Compound	Symmetry	Functional	Absorption of a small sphere in water (400 to 700 nm) [μm²/μm³]	Absorption of a small sphere in water (700 to 1350 nm) [μm²/μm³]
Pd2ZrAl	R-3m	r²SCAN	18	8.6
RhZrSi	#11	r²SCAN	12	4.6
LaTe	P63/mmc	r2SCAN+rVV10	10	20
Cu2IrNiSc4	#166	r²SCAN	22	9.6
NdAgSn	P63mc	r²SCAN	14	2.8
AgPd5Y2	#139	r²SCAN	11	2.7
Au2IrSc4	#166	r²SCAN	22	5.5
Ga3Zn2Sc	#65	r²SCAN	8.3	3.5